When an In atom (neighbours O at 2.07, 2.16, 2.18 and 2.31 Å; nearest metal Ga at 2.85 Å; 5.14 Å from the defect) with the most spin in its sphere at an O vacancy holding one H (charge 0; as H on metal; the missing O was bonded to 1 In, 1 Ga and 2 Zn; nearest metals Zn at 2.0 Å, Zn at 2.0 Å, Ga at 2.5 Å, In at 2.6 Å and Ga at 3.3 Å) in amorphous InGaZnO4 is calculated with LAK on r²SCAN geometries (remark: not checked against measurements; a learned potential made the glass; the isotropic part lacks core polarization; this form is never the stable one in HSE06), the Fermi contact term for ¹¹⁵In is 3185 MHz, the ¹¹⁵In HFCC (smallest-magnitude principal component) is 3096 MHz, the principal ¹¹⁵In hyperfine coupling constant of intermediate magnitude is 3100 MHz and the largest-magnitude principal value of the ¹¹⁵In hyperfine tensor is 3360 MHz.
When an In atom (neighbours O at 2.06, 2.08, 2.09, 2.13 and 2.18 Å; nearest metal Ga at 3.00 Å; 5.25 Å from the defect) at an O vacancy holding one H (charge 0; as H on metal; the missing O was bonded to 1 In and 2 Ga; nearest metals Ga at 1.8 Å, In at 2.1 Å, Ga at 2.8 Å, In at 3.5 Å and Ga at 3.7 Å) in indium gallium oxide (amorphous, 1 In per 1 Ga) is calculated with r²SCAN (remark: not checked against measurements; a learned potential made the glass; it may ionize in a larger cell; this method's Ga and In couplings were 30 to 70% too small in two measured radicals; the isotropic part lacks core polarization; this form is never the stable one in HSE06), the Fermi contact term for ¹¹⁵In is 100 MHz, the ¹¹⁵In HFCC (smallest-magnitude principal component) is 99.0 MHz, the principal ¹¹⁵In hyperfine coupling constant of intermediate magnitude is 99.0 MHz and the largest-magnitude principal value of the ¹¹⁵In hyperfine tensor is 103 MHz.
We ran r²SCAN on an In atom (neighbours O at 2.13, 2.13, 2.14, 2.15 and 2.22 Å; nearest metal Ga at 3.10 Å; 2.49 Å from the defect) at an O vacancy with one H 4.0 Å away (charge 0; as H on metal; the missing O was bonded to 4 Zn; the metals nearest to the vacant site are Zn at 1.7 Å, Zn at 1.9 Å, Zn at 2.0 Å, In at 2.5 Å and Zn at 3.2 Å) in amorphous In-Ga-Zn oxide (In:Ga:Zn = 5:1:6) (remark: not checked against measurements; a learned potential made the glass; it may ionize in a larger cell; this method's Ga and In couplings were 30 to 70% too small in two measured radicals; the isotropic part lacks core polarization; this form is never the stable one in HSE06) and found that its Fermi contact term for ¹¹⁵In is 148 MHz, its ¹¹⁵In HFCC (smallest-magnitude principal component) is 143 MHz, its principal ¹¹⁵In hyperfine coupling constant of intermediate magnitude is 144 MHz and its largest-magnitude principal value of the ¹¹⁵In hyperfine tensor is 157 MHz.
We ran LAK on r²SCAN geometries on an In atom (neighbours O at 2.09, 2.14, 2.21 and 2.23 Å; H at 2.14 Å; nearest metal In at 3.17 Å; 1.76 Å from the defect) at an O vacancy with one H 3.1 Å away (charge 0; as H on metal; the missing O was bonded to 3 In and 1 Zn; the metals nearest to the vacant site are In at 1.8 Å, In at 2.2 Å, In at 2.2 Å, In at 3.4 Å and In at 3.5 Å) in indium zinc oxide (amorphous, 2 In per 1 Zn) (remark: not checked against measurements; a learned potential made the glass; the structure isn't a minimum in HSE06; the isotropic part lacks core polarization; this form is never the stable one in HSE06) and found that its Fermi contact term for ¹¹⁵In is 1250 MHz, its ¹¹⁵In HFCC (smallest-magnitude principal component) is 1190 MHz, its principal ¹¹⁵In hyperfine coupling constant of intermediate magnitude is 1194 MHz and its largest-magnitude principal value of the ¹¹⁵In hyperfine tensor is 1366 MHz.
We ran r²SCAN on an In atom (neighbours O at 2.10, 2.12, 2.14, 2.15 and 2.18 Å; nearest metal Zn at 3.10 Å; 4.58 Å from the defect) at an O vacancy with one H 3.3 Å away (charge 0; as H on metal; the missing O was bonded to 1 Ga and 3 Zn; the metals nearest to the vacant site are Ga at 1.7 Å, In at 1.9 Å, Zn at 2.2 Å, Ga at 3.3 Å and In at 3.8 Å) in amorphous In-Ga-Zn-O (In:Ga:Zn = 3:2:1) (remark: not checked against measurements; a learned potential made the glass; this method's Ga and In couplings were 30 to 70% too small in two measured radicals; the isotropic part lacks core polarization; this form is never the stable one in HSE06) and found that its Fermi contact term for ¹¹⁵In is 91.6 MHz, its ¹¹⁵In HFCC (smallest-magnitude principal component) is 88.9 MHz, its principal ¹¹⁵In hyperfine coupling constant of intermediate magnitude is 89.2 MHz and its largest-magnitude principal value of the ¹¹⁵In hyperfine tensor is 96.7 MHz.
When the metal with the most spin at an O vacancy (charge +1) in amorphous In-Ga-Zn oxide (In:Ga:Zn = 2:1:1) is calculated with HSE06 on r²SCAN geometries (remark: not checked against measurements; a learned potential made the glass; this method's Ga and In couplings were 30 to 70% too small in two measured radicals; the isotropic part lacks core polarization; such forms are almost never the stable ones; some sites may ionize in a larger cell), the ¹¹⁵In isotropic hfc, average over 18 sites occupied by In is 2694 MHz, the ¹¹⁵In contact hyperfine constant (min over sites where that atom is In, N = 18) is 1409 MHz, the maximum isotropic ¹¹⁵In hyperfine coupling constant among 18 sites where that atom is In is 4307 MHz, the A_iso of ¹¹⁵In, 1σ scatter over 18 sites where that is In is 1046 MHz and the isotropic ¹¹⁵In hyperfine coupling, mean over the 11 sites where it's bonded to 4 O is 3062 MHz.
When an In atom (neighbours O at 2.13, 2.20, 2.23 and 2.27 Å; H at 1.79 Å; nearest metal Ga at 2.97 Å; 1.79 Å from the defect) at an O vacancy with one H 2.7 Å away (charge 0; as H on metal; the missing O was bonded to 1 In, 1 Ga and 2 Zn; the metals nearest to the vacant site are Ga at 1.7 Å, In at 2.0 Å, Zn at 2.8 Å, Zn at 3.0 Å and Zn at 3.0 Å) in amorphous In-Ga-Zn-O (In:Ga:Zn = 3:1:2) is calculated with LAK on r²SCAN geometries (remark: not checked against measurements; a learned potential made the glass; it may ionize in a larger cell; the isotropic part lacks core polarization; this form is never the stable one in HSE06), the Fermi contact term for ¹¹⁵In is 421 MHz, the ¹¹⁵In HFCC (smallest-magnitude principal component) is 353 MHz, the principal ¹¹⁵In hyperfine coupling constant of intermediate magnitude is 358 MHz and the largest-magnitude principal value of the ¹¹⁵In hyperfine tensor is 551 MHz.